HSE06+D3 gives In7Te10 [R32] a computed band gap of 1.71 eV.